When an added Cd atom in a-Al$_{2}$O$_{3}$ (ε$_{F}$ = E$_{g}$/2, referenced to the VBM) is calculated with HSE06 on r2SCAN geometries (remark: not checked against measurements; a learned potential made the glass), the energetically favored charge state is 2 e.

When an added K atom in a-AlN (ε$_{F}$ = E$_{g}$/2, referenced to the VBM) is calculated with r2SCAN+rVV10 on r2SCAN geometries (remark: not checked against measurements; a learned potential made the glass), the energetically favored charge state is 1 e.

We ran PBEsol on r2SCAN geometries on an extra Mo atom in organosilicate glass (SiCOH) with CH2 as a quarter of its bridges (Fermi level at mid-gap) (remark: not checked against measurements; the glass is a bond-switching model; no lower charge was tried; this method may prefer other sites) and found that its energetically favored charge state is 0.00 e.

We ran DD-PBE0 on r2SCAN geometries on an added Na atom in a-Si$_{2}$N$_{2}$O (ε$_{F}$ = E$_{g}$/2, referenced to the VBM) (remark: not checked against measurements; a learned potential made the glass; the guest binds to a flaw of the glass in some cells) and found that its energetically favored charge state is 1 e.

When an added Cd atom in a-InGaZnO$_{4}$ (ε$_{F}$ = E$_{g}$/2, referenced to the VBM) is calculated with DD-PBE0 on r2SCAN geometries (remark: not checked against measurements; a learned potential made the glass), the energetically favored charge state is 2 e.

We ran r2SCAN+rVV10 on r2SCAN geometries on an additional lithium atom in an a-C:H matrix with 36 atomic percent hydrogen (ε$_{F}$ = E$_{g}$/2, referenced to the VBM) (remark: not checked against measurements; the glass is a bond-switching model; no lower charge was tried; charge or spin leaves the guest in some cells) and found that its energetically favored charge state is 0.00 e.

We ran HSE06 on r2SCAN geometries on S on As's site at the Ga core of the perfect 60° dislocation in GaAs in F-43m (Burgers vector 1/2⟨110⟩, line along ⟨110⟩, glide plane (111), core structure: glide set, with a 5/7 ring and a single period, one defect per 16.0 Å of line) (remark: not checked against measurements) and found that its stable q (core site, E$_{F}$ − E$_{V}$ = E$_{g}$/2) is 1 e and its most stable charge state in the bulk with the Fermi level at mid-gap is 1 e.

We ran HSE06 on r2SCAN geometries on an added K atom in a-Al$_{3}$O$_{3}$N (ε$_{F}$ = E$_{g}$/2, referenced to the VBM) (remark: not checked against measurements; a learned potential made the glass) and found that its energetically favored charge state is 1 e.

When an extra In atom in hydrogenated amorphous silicon carbide (SiC:H) with 42% H (ε$_{F}$ = E$_{g}$/2, referenced to the VBM) is calculated with DD-PBE0 on r2SCAN geometries (remark: not checked against measurements; the glass is a bond-switching model; no lower charge was tried), the energetically favored charge state is 1 e.

When an added Al atom in a-TeO$_{2}$ (ε$_{F}$ = E$_{g}$/2, referenced to the VBM) is calculated with r²SCAN (remark: not checked against measurements; a learned potential made the glass), the energetically favored charge state is 3 e.

When an added magnesium atom in amorphous SiOₓ at x = 1.5 (ε$_{F}$ = E$_{g}$/2, referenced to the VBM) is calculated with DD-PBE0 on r2SCAN geometries (remark: not checked against measurements; the glass is a bond-switching model; no lower charge was tried), the energetically favored charge state is 0.00 e.

When an added Na atom in a-WO$_{3}$ (ε$_{F}$ = E$_{g}$/2, referenced to the VBM) is calculated with DD-PBE0 on r2SCAN geometries (remark: not checked against measurements; a learned potential made the glass), the energetically favored charge state is 1 e.

We ran r²SCAN on an added Li atom in a-Si$_{2}$N$_{2}$O (ε$_{F}$ = E$_{g}$/2, referenced to the VBM) (remark: not checked against measurements; a learned potential made the glass; the guest binds to a flaw of the glass in some cells) and found that its energetically favored charge state is 1 e.

We ran PBEsol on r2SCAN geometries on an added Mg atom in a-AlN (ε$_{F}$ = E$_{g}$/2, referenced to the VBM) (remark: not checked against measurements; a learned potential made the glass) and found that its energetically favored charge state is 2 e.

When O_C at the C core of the basal-plane 30° Shockley partial dislocation in hexagonal silicon carbide in P6$_{3}$mc, #186 (4H polytype, Burgers vector 1/3⟨1-100⟩, line along ⟨11-20⟩, glide plane (0001), core structure: glide set, with its core atoms paired along the line, one defect per 12.3 Å of line) is calculated with HSE06 on r2SCAN geometries (remark: not checked against measurements), the stable q (core site, E$_{F}$ − E$_{V}$ = E$_{g}$/2) is 0.00 e, the most stable charge state in the bulk with the Fermi level at mid-gap is 2 e, the charge transition level ε(+1/0) at the dislocation core, relative to the bulk VBM is 1.33 eV, the charge transition level ε(+2/+1) in the bulk, relative to the VBM is 2.12 eV and the charge transition level ε(+1/0) in the bulk, relative to the VBM is 2.33 eV.

We ran DD-PBE0 on r2SCAN geometries on one excess Rb atom in hydrogenated a-SiCN at 39 at.% H (ε$_{F}$ = E$_{g}$/2, referenced to the VBM) (remark: not checked against measurements; the glass is a bond-switching model) and found that its energetically favored charge state is 1 e.

We ran PBEsol on r2SCAN geometries on an extra Al atom in amorphous Ta3N5 (Fermi level at mid-gap) (remark: not checked against measurements; a learned potential made the glass) and found that its energetically favored charge state is 3 e.

We ran HSE06 on r2SCAN geometries on an added Mo atom in a-Al$_{2}$O$_{3}$ (ε$_{F}$ = E$_{g}$/2, referenced to the VBM) (remark: not checked against measurements; a learned potential made the glass; a higher charge may be more stable) and found that its energetically favored charge state is 3 e.

When Sn_Ga at the Ga core of the Lomer edge dislocation in cubic gallium phosphide in F$\bar{4}$3m, #216 (Burgers vector 1/2⟨110⟩, line along ⟨110⟩, glide plane (001), core structure: 5/7 ring, one defect per 15.4 Å of line) is calculated with HSE06 on r2SCAN geometries (remark: not checked against measurements; the crystal between the cell's cores is strongly sheared), the stable q (core site, E$_{F}$ − E$_{V}$ = E$_{g}$/2) is 1 e and the most stable charge state in the bulk with the Fermi level at mid-gap is 1 e.

We ran r²SCAN on an extra Rb atom in OSG (SiCOH) in which one quarter of the bridges are CH$_{2}$ (ε$_{F}$ = E$_{g}$/2, referenced to the VBM) (remark: not checked against measurements; the glass is a bond-switching model) and found that its energetically favored charge state is 1 e.

When an added Rh atom in a-InGaZnO$_{4}$ (ε$_{F}$ = E$_{g}$/2, referenced to the VBM) is calculated with r²SCAN (remark: not checked against measurements; a learned potential made the glass), the energetically favored charge state is 3 e.

When an added K atom in a-In$_{2}$O$_{3}$ (ε$_{F}$ = E$_{g}$/2, referenced to the VBM) is calculated with DD-PBE0 on r2SCAN geometries (remark: not checked against measurements; a learned potential made the glass), the energetically favored charge state is 1 e.

When normal-density amorphous SiO$_{2}$ prepared by bond switching with a single Ca interstitial (ε$_{F}$ = E$_{g}$/2, referenced to the VBM) is calculated with PBEsol on r2SCAN geometries (remark: not checked against measurements; the glass is a bond-switching model), the energetically favored charge state is 2 e.

We ran DD-PBE0 on r2SCAN geometries on an added Na atom in a-La$_{2}$Si$_{2}$O$_{7}$ (ε$_{F}$ = E$_{g}$/2, referenced to the VBM) (remark: not checked against measurements; a learned potential made the glass) and found that its energetically favored charge state is 1 e.